Calculated properties

When the (311) surface of PdAl2 (Fm-3m) (5.3 Å film) is calculated with PET-MAD-S 1.6 (machine-learned potential), the specific surface energy is 1.67 J/m^2.